We ran r2SCAN+rVV10 on perovskite-phase CaTiO3 with Sn occupying 6 of the Ti sites in 8 formula units (P21, one SQS, σij = 0) (remark: not checked against measurements) and found that its effective number of nearest neighbors around Sn is 6, its maximum Sn displacement from the ideal position is 0.02 Å, its average Ti bond length is 1.961 Å, its shortest Ti bond length is 1.863 Å, its effective number of nearest neighbors around Ti is 5.7 and its maximum Ti displacement from the ideal position is 0.10 Å.

We ran r2SCAN+rVV10 on rutile-type TiO2 with 1 Sn substituted for Ti per 8 formula units (monoclinic Cm structure, constrained to the MoO2 lattice in the (110) film plane) (remark: not checked against measurements) and found that its effective number of nearest neighbors around Sn is 5.9, its maximum Sn displacement from the ideal position is 0.03 Å and its maximum O displacement from the ideal position is 0.11 Å.

We ran r2SCAN+rVV10 on Pca2_1 Hf0.5Zr0.5O2:Sn with 6.25% Sn on the cation sublattice and 1.56% uncompensated O vacancies on the O sublattice (zero pressure, one Hf15Zr15Sn2O63 SQS) and found that its effective coordination number around Sn is 6.0, its average bond length of Sn is 2.202 Å, its effective coordination number around Hf is 6.7, its average bond length of Hf is 2.128 Å, its effective coordination number around Zr is 6.7 and its average bond length of Zr is 2.143 Å.

We ran r2SCAN+rVV10 on Sn-doped tetragonal ZrO2 (P42/nmc) with 3.12% of the cation sites substituted (zero pressure, one Zr31SnO64 SQS) and found that its effective coordination number around Sn is 5.2, its average bond length of Sn is 2.052 Å, its effective coordination number around Zr is 6.6, its average bond length of Zr is 2.154 Å, its effective coordination number around O is 3.3 and its average bond length of O is 2.152 Å.

When Sn-doped m-HfO2 (space group P21/c), 3.12 cat.% Sn, with uncompensated O vacancies at 3.12% of O sites (zero pressure, one Hf31SnO62 SQS) is calculated with r2SCAN+rVV10, the effective coordination number around Sn is 2.3, the average bond length of Sn is 2.297 Å, the effective coordination number around Hf is 6.6, the average bond length of Hf is 2.122 Å, the effective coordination number around O is 3.4 and the average bond length of O is 2.124 Å.

We ran r2SCAN+rVV10 on monoclinic (P21/c) ZrO2 with Sn on 3.12% of the cation sites and uncompensated vacancies on 3.12% of the O sites (stress-free, one quasi-random Zr31SnO62 cell) and found that its effective coordination number around Sn is 2.2, its average bond length of Sn is 2.287 Å, its effective coordination number around Zr is 6.6, its average bond length of Zr is 2.138 Å, its effective coordination number around O is 3.4 and its average bond length of O is 2.140 Å.